DFT results

- gaseous SiH(OiPr), name: hydrido(isopropoxo)silicon: ωB97M-V//ωB97X-D3(BJ) (remark: not checked against measurements) adiabatic EA 0.28 eV
- wurtzite-structure AlN containing 6.25 at.% magnesium and 2.08 at.% molybdenum relative to total cations, no applied stress, one SQS realization with cell contents Al44Mg3MoN48: DFT-r2SCAN (remark: the same calculation in r2SCAN+rVV10 missed its lab check) squared thickness-mode coupling factor k_t² 7.8 %
- an adlayer of SiF on Rh(111), 1.01 nm² cell: r²SCAN+rVV10//rev-vdW-DF2 (remark: the surface itself rearranges; the slab's lower magnetic state isn't used) average formation energy ΔE_form per adsorbed species at 11.9 adsorbates/nm², with gaseous HF, SiH4 and H2 as references -2.90 eV
- amorphous InGaZnO4 with a low mass density of 5.53 g cm⁻³, Zn atom (bonded to 4 O; 3.51 Å from the defect) at an O vacancy (charge 0; the missing O was bonded to 1 In, 1 Ga and 1 Zn; nearest metals Zn at 1.4 Å, Ga at 1.7 Å, In at 1.9 Å, Zn at 2.8 Å and Zn at 3.4 Å): HSE06 on r²SCAN geometries (remark: such values missed their lab check; a learned potential made the glass) ⁶⁷Zn NMR quadrupolar coupling parameter C_Q 34.1 MHz
- Cu (space group Fm-3m, cubic), substitutional Mg on the Cu site at the (111) extrinsic stacking fault: DFT-r2SCAN (remark: not checked against measurements) segregation energy at the site closest to the fault plane (negative = bound) -0.028 eV, ΔE_seg (most favorable site near the fault, negative = segregation favored) -0.032 eV
- formation of TiCl* and CH3* from Ti(CH3)Cl* on (021)-oriented C49-TiSi2 with silicon termination (axis convention a < c < b): harmonic transition-state theory on optB88-vdW//rev-vdW-DF2 (remark: the same calculation in rev-vdW-DF2 missed its lab check on barriers; the barrier may be too low, as DFT didn't follow the whole path) log10(kf/s⁻¹) at 200 °C 11.7, log10(kf/s⁻¹) at 300 °C 11.8, log10(kf/s⁻¹) at 400 °C 11.9, common logarithm of the rate constant of the back reaction in s⁻¹ per site, at 300 °C and unit coverages 5.4
- gas-phase reaction Mo(C6H6)2 → Mo(C6H6) + C6H6: a collision-limit estimate on ωB97M(2)//PBE0-D3(BJ) with Lindemann falloff (remark: not checked against measurements) log10 of the upper limit to the rate constant in s⁻¹ at 300 °C in 100 Pa of N2 -15.2
- excess hydrogen atom in a-Ta50N32O18, energetically preferred site at half saturation, equilibrated with an ideal H2 gas reservoir, averaged over cells: PBEsol on rescaled r²SCAN geometries (remark: not checked against measurements; a learned potential made the glass) log10 of the gas pressure in bar at 25 °C -13.9, log10 of the gas pressure in bar at 100 °C -9.7, log10 of the gas pressure in bar at 400 °C -2.2
- (20-21)-oriented Ru surface (space group P63/mmc, hexagonal), vicinal, unreconstructed, terrace plane: (10-10), terrace termination: short d12, edge termination: lowest PBEsol energy, min. CN: 8 (Ru): RPBE on rescaled PBEsol geometries (remark: not checked against measurements) WF 4.66 eV [measured: Ru (hcp, P63/mmc): work function = 4.71 eV (298 K)]
- otherwise H-terminated Si(001)-(2×1) with nonrebonded SB steps, reaction GeH2(g) → GeH2* (addition to dangling bonds; the Ge atom bridges the two sites) at two neighbouring atoms of a step's edge (bare Si and bare Si), A = 4.73 nm² per surface cell: r²SCAN+rVV10 (remark: not checked against measurements) reaction energy with the separated reactants as the zero of energy, to the product -3.40 eV
- clean monoclinic WO3(001) surface, ligand transfer O* + SOCl2 → O-SOCl* + Cl*, which hands Cl to a top W atom (originally bonded to 5 O), surface area of 1.08 nm² per cell: r²SCAN+rVV10 (remark: not checked against measurements) energy barrier from the adsorbed state 0.80 eV, ETS − E_separated reactants -0.09 eV, Ea,overall (largest rise from any state to a later one) 0.80 eV
- a-SiO2 with an OH site density of 4.1 sites/nm², reaction C2H5O* + H* → EtOH at a full inhibitor layer of ethanol (bound by EtOH + OH* → C2H5O* + H2O; 3.4 per nm²), A = 1.45 nm² per cell: r²SCAN+rVV10 (remark: one patch of a glass that a learned potential made; the slab has a lower form) transition-state Bader charge of the reacting Si atom 3.32 e, transition-state Bader charge of the reacting H atom 0.67 e
- single Hf atom on free-standing graphene with an O-doped divacancy (4 rim C atoms replaced by O), at its final position after adsorption: r²SCAN+rVV10 QB(Hf) 2.36 e, Hirshfeld spin moment of Hf 0.00 μB, net spin moment 0 μB, closest Hf–O distance 1.99 Å, closest Hf–C distance 2.21 Å
- pristine NiSi(010) in the Pnma setting with b as the smallest lattice parameter, reacted GeH4 (split into GeH3 (on Ni and Si) and H (on Si)), adsorbed at an areal density of 0.89/nm²: r²SCAN on r²SCAN+rVV10 geometries (remark: the thin slab distorts; the surface is metastable, as it has a lower form; other products may be lower) work function with the adsorbate present 4.47 eV
- gas-phase reaction Nb(SiMe3)Cl4 → NbCl4 + SiMe3: CCSD(T)//PBE0-D3(BJ) (remark: not checked against measurements) BDE at 298 K 165.7 kJ/mol
- KNbO3(001) thin-film capacitor (polar tetragonal P4mm phase) with Co-terminated CoAl(001) electrodes at zero bias (short circuit), 17 cation layers, NbO2-terminated, CsCl-type CoAl strained to match the film, abrupt interfaces, single domain: RPBE on r²SCAN+rVV10 geometries (remark: not checked against measurements; sensitive to the k-mesh; carriers spilled into the film in r2SCAN+rVV10, so barriers and fields reflect a pinned band edge, not the interface) out-of-plane electric field E_film (negative if opposed to the polarization P) -2.3 MV/cm
- amorphous indium gallium zinc oxide with an atomic ratio of In:Ga:Zn = 2:1:1, Ga atom (bonded to 4 O; 3.50 Å from the defect) at an O vacancy holding one H (charge +1; as H on metal; the missing O was bonded to 2 In and 1 Ga; nearest metals In at 2.1 Å, In at 2.4 Å, Zn at 2.6 Å, Ga at 2.7 Å and Zn at 3.1 Å): HSE06 on r²SCAN geometries (remark: such values missed their lab check; a learned potential made the glass) C_Q(⁷¹Ga) -20.8 MHz
- Si3Ge:Sb (P-4m2, [Sb] = 2.5×10²⁰ cm⁻³, 0.694% of Si sites), ordered alloy, periodic array of neutral dopants, site beside 2 Si and 2 Ge, at the undoped r2SCAN lattice, site symmetry mm2, no spin-orbit coupling: LAK on r²SCAN geometries (remark: the same calculation in HSE06 missed its lab check; another form is close in energy, and other methods may prefer it) optical effective mass for E ∥ c (pure host, rigid bands, equal electron count) 0.359 m_0, conductivity effective mass perpendicular to c (pristine host, rigid-band model, same electron density) 0.515 m_0
- NaAuSn (space group Pnma), r2SCAN structure, axes b < a < c: DFT-HSE06 areal ballistic conductance for transport normal to the (001) plane 0.302 ×10¹⁵ S/m², areal ballistic conductance for transport normal to the (100) plane 0.224 ×10¹⁵ S/m², areal ballistic conductance for transport normal to the (010) plane 0.344 ×10¹⁵ S/m², areal ballistic conductance for transport normal to the (110) plane 0.313 ×10¹⁵ S/m², areal ballistic conductance for transport normal to the (101) plane 0.279 ×10¹⁵ S/m², areal ballistic conductance for transport normal to the (011) plane 0.339 ×10¹⁵ S/m²
- Al(C2H5)F* decomposition to AlF* + C2H5* on an Al-terminated γ-TiAl(110) slab: r²SCAN+rVV10//rev-vdW-DF2 (remark: this method puts whole depositions too far uphill; the slab's lower magnetic state isn't used) reaction energy for separately adsorbed reactants and products 0.64 eV
- an isolated pair of neutral Ca and Pt atoms, lowest electronic state found, relative to the separate atoms: scalar-relativistic r²SCAN (remark: not checked against measurements) energy relative to the separated atoms at R = 0.3 Å 8884.0 eV, energy relative to the separated atoms at R = 0.35 Å 5961.2 eV, energy relative to the separated atoms at R = 0.4 Å 4105.0 eV, energy relative to the separated atoms at R = 0.45 Å 2892.2 eV, energy relative to the separated atoms at R = 0.5 Å 2090.7 eV, energy relative to the separated atoms at R = 0.6 Å 1164.9 eV
- dissociation of adsorbed SiH2OH into adsorbed SiH2 and OH on Si-terminated hexagonal MoSi2(10-11): rev-vdW-DF2 (remark: not checked against measurements; the surface itself rearranges) reaction energy for separately adsorbed reactants and products -0.09 eV
- reaction Mo(CH2CHCH2)Cp(CO)2* → Mo(CH2CHCH2)Cp(CO)* + CO* on Mo(110) precovered with 1.7 CH2CHCH2 per nm², in-plane cell area 1.75 nm²: rev-vdW-DF2 (remark: this method missed its lab check on clean surfaces' barriers) TS energy vs. gas-phase reactant -4.64 eV, ΔΔE_TS (covered − clean, each vs. gas phase) 0.15 eV
- Bi adatom on pristine freestanding monolayer h-BN: RPBE on r²SCAN+rVV10 geometries (remark: the same calculation in r2SCAN+rVV10 missed its lab check) binding energy at the most stable site, relative to the free atom (positive = bound) -0.12 eV, ETS − E_free atom for penetration through the sheet 10.38 eV
- a 6-atom Ni cluster on bare GaN(10-10), lowest heaped or upright form: r²SCAN+rVV10 minimum Ni–Ni distance within the cluster 2.25 Å, shortest bond length to surface N 1.86 Å, cluster net charge from Bader analysis 0.60 e, total Hirshfeld spin moment of the cluster 0.1 μB, binding energy of the cluster to the surface, relative to the free cluster in the same frozen geometry (positive if bound) 10.03 eV
- gas-phase ion-pair dissociation e⁻ + ZrF4(CO) → ZrF3(CO)⁺ + F⁻ + e⁻: ωB97M-V//ωB97X-D3(BJ) (remark: not checked against measurements) thermodynamic threshold (T = 0 K) 10.30 eV
- amorphous Ga2O3 (a-Ga2O3), O atom (bonded to 3 Ga; 3.08 Å from the defect) at an O vacancy (charge 0; the missing O was bonded to 3 Ga; nearest metals Ga at 1.3 Å, Ga at 1.7 Å, Ga at 3.0 Å, Ga at 3.2 Å and Ga at 3.3 Å): HSE06 on r²SCAN geometries (remark: such values missed their lab check; a learned potential made the glass; includes a lasting rearrangement of the glass) ¹⁷O C_Q 6.70 MHz
- 4-layer WSe2 van der Waals homostructure in AbA-CaC-AcA-CaC registry, registry given bottom first, anions in caps: rev-vdW-DF2 (remark: not checked against measurements) avg. ESP at layer 2 atoms minus avg. ESP at layer 1 atoms (bottom-up numbering) 61.2 mV, avg. ESP at layer 3 atoms minus avg. ESP at layer 2 atoms (bottom-up numbering) 0.6 mV, avg. ESP at layer 4 atoms minus avg. ESP at layer 3 atoms (bottom-up numbering) -9.7 mV
- gas-phase dissociation tBuNHNH2 → tBu + N2H3, parent molecule: tert-butylhydrazine: PBE0-D3(BJ)//ωB97X-D3(BJ) (remark: not checked against measurements) BDE(0 K) 2.49 eV
- gas-phase reaction ZnCl(OiPr) → ZnHCl + Me2CO: ωB97M(2)//PBE0-D3(BJ) (remark: not checked against measurements) ΔH‡_298K for a single step 135.2 kJ/mol
- Pca2₁ ZrO2 with 3.12% Ba on cation sites, compensated by vacancies on 1.56% of O sites, zero stress, single Zr31BaO63 SQS, single domain, axis 1 ∥ long axis, axis 3 ∥ P (fluorite reference): DFT-PBEsol (remark: not checked against measurements) elastic stiffness constant C11 345 GPa, elastic stiffness constant C22 339 GPa, elastic stiffness constant C33 341 GPa, elastic stiffness constant C23 114 GPa, elastic stiffness constant C13 106 GPa, elastic stiffness constant C12 133 GPa
- CO adsorbed on bare wurtzite-phase ZnO(10-10), molecular adsorbate, areal density 0.75 nm⁻²: HSE06-D3//r²SCAN+rVV10 adsorption energy (negative if bound) -0.55 eV